Computed values

interstitial O near the interface of Al2O3 on cation-terminated In0.5Ga0.5As(001), 0.7 Å into the In0.5Ga0.5As from interface 2, the lower cation-terminated (001) face of In0.5Ga0.5As against Al2O3, bonded to 1 As + 1 In at charge +2, bonded to 1 Al + 1 Ga + 1 In at charge -2 by HISS (remark: one site in one model; one charge is only metastable; includes a wider rearrangement of the stack; the defect moves or rebonds away from this site; not converged with the cell's size; its depth differs with its charge; the same calculation in HSE06 missed its lab check) => ε(0/-1) − E_VBM, In₀.₅Ga₀.₅As 1.23 eV
a Ga vacancy near the interface of pseudomorphic In0.5Ga0.5As on InP(001), 8.1 Å into the In0.5Ga0.5As from interface 1, at a site bonded to 4 As by HSE06 (remark: one site in one model; one charge is only metastable; the defect moves or rebonds away from this site; not converged with the cell's size; this method missed its lab check) => ε(+3/+1) − E_VBM, In₀.₅Ga₀.₅As -0.20 eV, EC − Et (+3/+1, In₀.₅Ga₀.₅As) 0.71 eV, ε(+3/+1) − E_VBM, InP 0.26 eV, EC − Et (+3/+1, InP) 1.06 eV, ε(+2/+1) − E_VBM, In₀.₅Ga₀.₅As -0.55 eV, EC − Et (+2/+1, In₀.₅Ga₀.₅As) 1.07 eV